{"formula": "ScAl₇N₈", "sg": "Cm", "case": "Au_Al center, an ordered alloy, on the 2a site with 4 N neighbours at a mean 1.91 Å, with the pure elements as reservoirs", "xc": "r2SCAN with HSE06 band edges", "remark": "not checked against measurements", "ΔH_f (E_F = E_VBM + E_g/2) [eV]": 7.40, "most stable charge state with the Fermi level at midgap [e]": -2}
{"formula": "gaseous SeBr(NH2)", "case": "name: amidobromoselenium", "xc": "binary-encounter-Bethe (BEB) theory on G0W0 levels//ωB97X-D3(BJ)", "remark": "not checked against measurements", "electron kinetic energy at the ionisation cross-section peak (E_peak) [eV]": 62}
{"formula": "amorphous SiO₂ (OSiMe3: 2.1 nm⁻², OH: 2.1 nm⁻²)", "case": "surface O atom (bonded to H and Si, and to Mo of the adsorbate; donating an H bond to O; 3.0 Å below the adsorbate-free surface's top heavy atom) beside intact adsorbed MoF6, coverage 0.69 per nm²", "xc": "r2SCAN on r2SCAN+rVV10 geometries", "remark": "one small patch, and a learned potential made the glass; the surface is metastable, as it has a lower form; at best metastable, as a reacted form is lower", "Bader effective charge of oxygen in the ground state [e]": -1.44, "Bader charge on O in the core-hole state, including the charge of the hole [e]": -0.88}
{"formula": "rutile TiO2 with 2 W for Ti and 1 Ti vacancy in 16 formula units", "case": "lowest arrangement found, stress-free, space group Fmmm, the ideal rutile cell's axes a ≤ b, single domain at 0 K and fixed strain", "xc": "LDA", "remark": "the same calculation in r2SCAN+rVV10 missed its lab check; functionals disagree on whether it's polar; undoped rutile TiO2 comes out much too soft", "average total (electronic + ionic) dielectric constant": 196, "static relative permittivity along the a axis": 150, "static permittivity ε_b": 150, "total (ionic + electronic) dielectric constant in the c direction": 288}
{"formula": "monoclinic P21/c HfO₂ with 6.25% cation-site Y doping and 1.56% of O sites vacant for charge compensation", "case": "clamped to the polar phase's (111) plane at +1% biaxial strain, in its own lowest orientation, one quasi-random Hf30Y2O63 cell", "xc": "LDA", "remark": "not checked against measurements", "relative energy with respect to the ferroelectric Pca2_1 film [meV per formula unit]": 29.0}
{"formula": "beta-silicon nitride", "sg": "P6₃/m", "case": "B_Si-O_N pair, on the N site with 3 Si neighbours at a mean 1.73 Å, net spin 0 μB at charge 0 and 1 μB at charge -1", "xc": "r2SCAN", "remark": "one charge is never the lowest (negative U); such energies were too low in their lab check", "vertical defect-to-conduction-band transition energy, initial charge -1 [eV]": 1.55, "vertical photoluminescence energy for hole capture at charge -1 [eV]": 3.44}
{"formula": "ScAl", "sg": "Pm3̄m", "case": "cadmium diffusing by the vacancy mechanism, on Sc's site, paired with a vacancy of Sc, rich limits set by the pure elements or spontaneous vacancies, ignoring other compounds", "xc": "RPBE on r2SCAN geometries", "remark": "the same calculation in r2SCAN missed its lab check; the whole cell distorts, so it may depend on the cell's size; an upper bound; diffusion in real samples may be far faster", "activation energy of diffusion with equilibrium vacancies, Sc-rich [eV]": 2.23, "activation energy of diffusion with equilibrium vacancies, Al-rich [eV]": 1.36}
{"formula": "Mo((CH3)3CN)2(N(CH3)2)2 adsorbed on Mo(321) precovered with 5.4 Si per nm²", "case": "1.67 nm² cell", "xc": "optB88-vdW//rev-vdW-DF2", "remark": "the same calculation in rev-vdW-DF2 missed its lab check on clean surfaces", "E_ads (negative if bound) [eV]": -2.93}
{"formula": "CHCHCH on θ-CuAl₂(101), Al/Cu termination", "xc": "RPBE//rev-vdW-DF2", "remark": "the same calculation in rev-vdW-DF2 missed its lab check; the surface itself rearranges", "formation energy w.r.t. CH₄(g) + H₂(g) [eV]": 4.52}
{"formula": "clean (101̄0) surface of AlN", "case": "surface Al atom (bonded to 3 N, and to N of the adsorbate; level with the adsorbate-free surface's top heavy atom; Al-N 1.85 to 1.97 Å, Al-adsorbate N 1.95 Å) beside reacted Ta(NMe2)5 (split into C8H24N4Ta (on Al and N) and C2H6N (on Al)), coverage 0.59 per nm²", "xc": "HSE06 ΔSCF on r2SCAN+rVV10 geometries", "remark": "its lab check passed, but had no case like this; its calibration, in a metal, may not carry over; other products may be lower", "Al 2p3/2 binding energy (referenced to the vacuum level of the adsorbate-free surface, calibrated to one measured line) [eV]": 78.51}
{"formula": "cubic Y2O3", "sg": "Ia-3", "case": "Fe on Y's site, charge -1, spin 2, on the Y site with 6 O at a mean 2.28 Å, about Ci symmetry", "xc": "r2SCAN on HSE06 geometries", "N↑ − N↓ summed over all Fe atoms [electrons]": 3.72, "N↑ − N↓ summed over all O atoms [electrons]": 0.27, "N↑ − N↓ summed over all Y atoms [electrons]": 0.01}
{"formula": "a single Mn adatom on Al(111) under 1.5% of biaxial compression", "xc": "PBEsol", "remark": "the same calculation in r2SCAN+rVV10 missed its lab check on metal adatoms", "E_ads (vs. isolated atom, negative = bound) [eV]": -2.511}
{"formula": "Pt(111) (clean surface)", "case": "ordered monolayer of the alkyne C12H5F17 (R-C≡CH → RCC* + ½ H2, R = 1H,1H,2H,2H-perfluorodecyl), 3 molecules per nm², 1 per cell", "xc": "r2SCAN+rVV10 on rev-vdW-DF2 geometries", "remark": "not checked against measurements", "monolayer formation energy per molecule from the uncoated substrate and the vapor (negative values favorable) [eV]": -2.65, "WF of the uncoated surface [eV]": 5.84}
{"formula": "diamond-cubic Ge", "sg": "Fd-3m", "case": "S on Ge's site next to interstitial O, at the measured lattice, charge +1, spin 1/2, about C1 symmetry, nucleus: Ge with 4 Ge at 2.44 to 2.45 Å, 6.11 Å from the atom with the most spin", "xc": "DD-PBE0 on HSE06 geometries", "remark": "the isotropic part lacks core polarization", "⁷³Ge isotropic HF parameter a [MHz]": -17.2, "anisotropic ⁷³Ge hyperfine coupling constant b (A∥ = a + 2b) [MHz]": -0.85}
{"formula": "[Mn(C₂H₆O₇P₂)(H₂O)₄]⁺(aq)", "case": "octahedral, quintet, ligand bound by 2 phosphoryl O, protonated at alcohol O and phosphoryl O ×2; ligand, in any protonation state: 1-hydroxyethane-1,1-diphosphonate", "xc": "ωB97M-V/SMD//B3LYP-D4 with 12 explicit outer waters", "net IAO charge on the outer-sphere waters [e]": 0.54}
{"formula": "Nb atom occupying an Ni site in amorphous Ni₅₀Ta₅₀", "case": "mean over sites", "xc": "PBEsol on r2SCAN geometries", "remark": "the same calculation in r2SCAN missed its lab check; a learned potential made the glass; some hops end in hardly any well; only 1 site gave a value; sites were chosen for an easy hop of the host's atom", "ΔQ relative to Ni self-diffusion (ΔE_m − E_b, vacancy mechanism, E_b > 0 for attraction) [eV]": 0.50}